PBEsol gives K4IrS4 (space group C2/m, #12) (remark: not the ground state) a mean radius of the first coordination shell around the potassium site of 3.530 angstrom.
r2SCAN predicts that K4NiO4 (space group C2/m, #12) has a mean radius of the first coordination shell around the potassium site of 2.716 angstrom.